Simulation summary

[r2SCAN+rVV10] SiO2(101) (α-cristobalite, 4.9 single silanols/nm²), band of the Si-O stretch of OH bonded to Si (mixed with the motion of the slab's own bonds; 2 modes per cell) at the reacting site before the step O-HfBr3* + H → O-HfBr2* + HBr (earlier: HfBr4 binds at O-H and loses Br as HBr), lateral cell size 1.6 nm² (remark: such values missed their lab check in r2SCAN+rVV10): harmonic wavenumber (intensity-weighted mean) = 952 cm-1, harmonic wavenumber with D in place of H = 931 cm-1